Formula  Space group  Functional  Heat of formation [eV per atom]
ordered ZrTe2.5S0.5  Pm, no. 6  r2SCAN+D4  -0.91
Ac4PbBi3  R-3m  r2SCAN+rVV10  -1.10
NaPb3SbS5  P1  r2SCAN+rVV10  -0.71
InAlSiO4  P2_1/c, no. 14  r2SCANh  -2.69